Computed values

[MACE-MPA-0 (machine-learned potential)] Sn2AlPtBa in Imm2: formation energy = -0.66 eV/atom
[r2SCAN] Ta3Mo in P4/mmm: computed band gap = 0.00 eV
[HSE06] GaMg3C in Pm-3m: lowest optical phonon at the zone centre (negative if imaginary) = 136.3 cm⁻¹
[r2SCAN] SnNi3 in P6_3/mmc: density of states within about 0.4 eV of the Fermi level = 0.788 states/eV per atom
[r2SCAN] Ga6InP7 in R3m, (0001) in-plane biaxial strain of -1%: computed band gap = 1.44 eV
[r2SCAN+D3(BJ)] BNbO4 in F-43m (remark: without LO-TO splitting): highest zone-center phonon frequency = 1139 cm-1
[r2SCAN+SOC] Ag2Nb3 in I4/mmm: volume = 17.7 Å³/atom
[PET-MAD-S 1.6 (machine-learned potential)] ZnMgO2 in P6_3mc, under 3 GPa pressure: volume = 11.6 Å³/atom
[AM05] SrCa3O4 in Pm-3m: volume = 14.6 Å³/atom
[r2SCAN] potassium niobium oxide in P4mm, uniaxial strain ε = -3% along [001] (remark: doubtful: two programs disagree under PBEsol): lowest optical phonon at the zone centre (negative if imaginary) = -193.9 cm⁻¹
[PBEsol] AgNaO in Cmme: mean electron effective mass = 0.85 m_e
[r2SCAN] BaCaNi in P21/m, -2% uniaxial strain along [100]: energy relative to the unstrained cell = 0.544 meV/atom, uniaxial stress, positive in tension = -0.252 GPa
[PET-OMat-S (machine-learned potential)] Au4ScY3 in P4/mmm: shear modulus (Hill average) = 24.92 GPa, Young's modulus (Hill average) = 68.16 GPa, elastic constant C11 = 107.2 GPa, elastic constant C12 = 72.91 GPa, elastic constant C13 = 74.34 GPa, elastic constant C33 = 114.4 GPa
[r2SCAN] Hf2Ru6C in Fm-3m: formation energy = -0.38 eV/atom
[TPSSh] tellurium disulfide in P-3m1, (0001) in-plane biaxial strain of -1.5%: computed band gap = 0.90 eV
[PBEsol] AlAg2AsS4 in P1: volume = 20.9 Å³/atom